First-principles data

KSO2Cl [P21] by DFT (r2SCAN) -> occupation n_3p per K atom 6.0, potassium 3p band centre (filled states only, valence band top at zero) -11.22 eV, occupation n_3p per S atom 2.3, sulfur 3p band centre (filled states only, valence band top at zero) -5.15 eV, occupation n_3p per Cl atom 5.6, chlorine 3p band centre (filled states only, valence band top at zero) -0.88 eV
HfGe(BO3)2 [R-3] by DFT (r2SCAN) -> occupation n_4s per Ge atom 1.9, germanium 4s band centre (filled states only, valence band top at zero) -4.91 eV, occupation n_4p per Ge atom 1.0, germanium 4p band centre (filled states only, valence band top at zero) -4.26 eV, occupation n_5d per Hf atom 1.6, hafnium 5d band centre (filled states only, valence band top at zero) -4.71 eV
Ni8LaSi3 [C2/c] by DFT (r2SCAN) -> occupation n_5d per La atom 2.5, occupied La 5d band center relative to the Fermi level -3.14 eV, occupation n_4f per La atom 0.2, occupied La 4f band center relative to the Fermi level -2.10 eV, occupation n_3d per Ni atom 8.9, occupied Ni 3d band center relative to the Fermi level -2.11 eV
Cr2PtTe6 [P-31m] by r2SCAN+rVV10 -> occupation n_5d per Pt atom 8.9, occupied Pt 5d band center relative to the Fermi level -3.92 eV, occupation n_3d per Cr atom 4.9, occupied Cr 3d band center relative to the Fermi level -1.94 eV, occupation n_5s per Te atom 1.9, occupied Te 5s band center relative to the Fermi level -11.23 eV
Ni16Nb6Si7 [Fm-3m] by DFT (r2SCAN) -> occupation n_4d per Nb atom 4.3, occupied Nb 4d band center relative to the Fermi level -2.88 eV, occupation n_3d per Ni atom 8.9, occupied Ni 3d band center relative to the Fermi level -2.56 eV, occupation n_3p per Si atom 3.2, occupied Si 3p band center relative to the Fermi level -4.74 eV
manganese(II) tungstate [C2/c] by r2SCAN+U+rVV10 -> occupation n_3d per Mn atom 5.1, manganese 3d band centre (filled states only, valence band top at zero) -2.07 eV, occupation n_5d per W atom 3.0, tungsten 5d band centre (filled states only, valence band top at zero) -5.11 eV, occupation n_2p per O atom 4.9, oxygen 2p band centre (filled states only, valence band top at zero) -3.57 eV
GaZnCo2 [P4/mmm] by DFT (r2SCAN) -> occupation n_3d per Co atom 8.0, occupied Co 3d band center relative to the Fermi level -1.68 eV, occupation n_3d per Zn atom 9.9, occupied Zn 3d band center relative to the Fermi level -7.27 eV, occupation n_4s per Ga atom 1.3, occupied Ga 4s band center relative to the Fermi level -7.41 eV
MoInMgF6 [P-31c] by r2SCAN+U -> occupation n_5s per In atom 1.9, indium 5s band centre (filled states only, valence band top at zero) -1.19 eV, occupation n_5p per In atom 0.3, indium 5p band centre (filled states only, valence band top at zero) -4.88 eV, occupation n_4d per Mo atom 3.9, molybdenum 4d band centre (filled states only, valence band top at zero) -2.79 eV
Fe2NaCsBr8 [P-1] by r2SCAN+U+rVV10 -> occupation n_5p per Cs atom 6.0, cesium 5p band centre (filled states only, valence band top at zero) -6.71 eV, occupation n_3d per Fe atom 5.9, iron 3d band centre (filled states only, valence band top at zero) -5.43 eV, occupation n_4p per Br atom 5.5, bromine 4p band centre (filled states only, valence band top at zero) -1.36 eV
Zn3Rh4Nb [P4/mmm] by DFT (r2SCAN) -> occupation n_4d per Nb atom 4.1, occupied Nb 4d band center relative to the Fermi level -3.49 eV, occupation n_4d per Rh atom 8.6, occupied Rh 4d band center relative to the Fermi level -2.65 eV, occupation n_3d per Zn atom 10, occupied Zn 3d band center relative to the Fermi level -7.09 eV
Li3BrCl2 [Fdd2] by DFT (r2SCAN) -> occupation n_4p per Br atom 5.7, bromine 4p band centre (filled states only, valence band top at zero) -0.63 eV, occupation n_3p per Cl atom 5.8, chlorine 3p band centre (filled states only, valence band top at zero) -1.44 eV
PuNp3Rb4S8 [R-3m] by r2SCAN+rVV10 -> occupation n_5f per Pu atom 5.3, plutonium 5f band centre (filled states only, valence band top at zero) -0.86 eV, occupation n_3p per S atom 4.8, sulfur 3p band centre (filled states only, valence band top at zero) -3.10 eV
BaMn2Ge2 [I4/mmm] by DFT (r2SCAN) -> occupation n_4p per Ge atom 3.7, occupied Ge 4p band center relative to the Fermi level -2.51 eV
PdRuSrAs2 [I-4m2] by DFT (r2SCAN) -> occupation n_4p per As atom 3.8, occupied As 4p band center relative to the Fermi level -4.22 eV
SrRhPdSb2 [P4/nmm] by DFT (r2SCAN) -> occupation n_4d per Rh atom 8.6, occupied Rh 4d band center relative to the Fermi level -2.66 eV, occupation n_4d per Pd atom 9.4, occupied Pd 4d band center relative to the Fermi level -3.13 eV, occupation n_5s per Sb atom 1.6, occupied Sb 5s band center relative to the Fermi level -9.92 eV
Ni6Cu5In [P2/m] by DFT (r2SCAN) -> occupation n_3d per Ni atom 8.9, occupied Ni 3d band center relative to the Fermi level -1.44 eV, occupation n_3d per Cu atom 9.7, occupied Cu 3d band center relative to the Fermi level -2.87 eV, occupation n_5s per In atom 1.3, occupied In 5s band center relative to the Fermi level -6.92 eV
Sn2Ga2Ag3 [P-1] by DFT (r2SCAN) -> occupation n_4d per Ag atom 9.8, occupied Ag 4d band center relative to the Fermi level -5.13 eV, occupation n_4s per Ga atom 1.3, occupied Ga 4s band center relative to the Fermi level -6.23 eV, occupation n_4p per Ga atom 2.2, occupied Ga 4p band center relative to the Fermi level -3.74 eV
MoZnTeO6 [P21212] by r2SCAN+rVV10 -> occupation n_3d per Zn atom 9.9, zinc 3d band centre (filled states only, valence band top at zero) -4.05 eV, occupation n_4d per Mo atom 3.4, molybdenum 4d band centre (filled states only, valence band top at zero) -4.12 eV, occupation n_5s per Te atom 1.4, tellurium 5s band centre (filled states only, valence band top at zero) -7.65 eV
arsenic(III) sulfide [Pnma] by r2SCAN+rVV10 -> occupation n_4s per As atom 1.9, arsenic 4s band centre (filled states only, valence band top at zero) -10.07 eV, occupation n_4p per As atom 2.6, occupation n_3p per S atom 4.4, sulfur 3p band centre (filled states only, valence band top at zero) -2.80 eV
Ga3PdLi3O8 [R-3m] by DFT (r2SCAN) -> occupation n_2p per O atom 5.0, oxygen 2p band centre (filled states only, valence band top at zero) -2.51 eV
Sn4Cu4Ho3 [Immm] by DFT (r2SCAN) -> occupation n_5p per Sn atom 3.2, occupied Sn 5p band center relative to the Fermi level -2.83 eV
Ga3Cr4Y2N3 [C2/c] by DFT (r2SCAN) -> occupation n_4p per Ga atom 2.4, gallium 4p band centre (filled states only, valence band top at zero) -3.26 eV, occupation n_2p per N atom 4.2, nitrogen 2p band centre (filled states only, valence band top at zero) -4.40 eV
C11H12ClO4P [P-1] by r2SCAN+rVV10 -> occupation n_2p per C atom 2.8, carbon 2p band centre (filled states only, valence band top at zero) -5.51 eV, occupation n_1s per H atom 0.6, hydrogen 1s band centre (filled states only, valence band top at zero) -5.85 eV, occupation n_3p per P atom 1.2, phosphorus 3p band centre (filled states only, valence band top at zero) -6.31 eV
Ga8As7P [F-43m] by DFT (r2SCAN) -> occupation n_4s per Ga atom 1.1, gallium 4s band centre (filled states only, valence band top at zero) -7.03 eV, occupation n_4p per Ga atom 1.8, occupation n_4s per As atom 1.4, arsenic 4s band centre (filled states only, valence band top at zero) -11.01 eV, occupation n_4p per As atom 3.6
IrRh6Cr5 [Immm] by DFT (r2SCAN) -> occupation n_3d per Cr atom 4.9, occupied Cr 3d band center relative to the Fermi level -1.98 eV, occupation n_4d per Rh atom 8.2, occupied Rh 4d band center relative to the Fermi level -2.90 eV, occupation n_5d per Ir atom 7.8, occupied Ir 5d band center relative to the Fermi level -3.64 eV
C11H8AgN5O3 [P-1] by r2SCAN+rVV10 -> occupation n_2p per N atom 2.8, nitrogen 2p band centre (filled states only, valence band top at zero) -5.80 eV, occupation n_1s per H atom 0.7, hydrogen 1s band centre (filled states only, valence band top at zero) -6.37 eV
BiZr4Te3 [Pmmn] by r2SCAN+rVV10 -> occupation n_6s per Bi atom 1.7, occupied Bi 6s band center relative to the Fermi level -11.11 eV, occupation n_6p per Bi atom 3.5, occupied Bi 6p band center relative to the Fermi level -2.63 eV, occupation n_4d per Zr atom 3.1, occupied Zr 4d band center relative to the Fermi level -2.39 eV
Sb3Se2 [R-3m] by r2SCAN+rVV10 -> occupation n_5s per Sb atom 1.8, occupied Sb 5s band center relative to the Fermi level -8.73 eV, occupation n_5p per Sb atom 2.9, occupied Sb 5p band center relative to the Fermi level -3.27 eV, occupation n_4p per Se atom 4.5, occupied Se 4p band center relative to the Fermi level -2.79 eV
PtNiGe2 [Pmn21] by DFT (r2SCAN) -> occupation n_3d per Ni atom 8.9, occupied Ni 3d band center relative to the Fermi level -2.31 eV, occupation n_5d per Pt atom 8.9, occupied Pt 5d band center relative to the Fermi level -4.63 eV, occupation n_4s per Ge atom 1.5, occupied Ge 4s band center relative to the Fermi level -9.33 eV
Ba2TiTe4 [P21/m] by r2SCAN+rVV10 -> occupation n_5p per Te atom 4.9, tellurium 5p band centre (filled states only, valence band top at zero) -1.68 eV
InHg2RbS4 [I222] by r2SCAN+rVV10 -> occupation n_5p per In atom 1.6, occupation n_3p per S atom 4.9, sulfur 3p band centre (filled states only, valence band top at zero) -1.46 eV
Pa2Ac2O7 [Fd-3m] by DFT (r2SCAN) -> occupation n_5f per Pa atom 1.6, protactinium 5f band centre (filled states only, valence band top at zero) -3.40 eV, occupation n_2p per O atom 4.6, oxygen 2p band centre (filled states only, valence band top at zero) -5.44 eV